thallium iron trichloride (TlFeCl3) (Cmmm) / r2SCAN+U+rVV10 / density: 5.13 g/cm³ / energy above competing phases: 28 meV/atom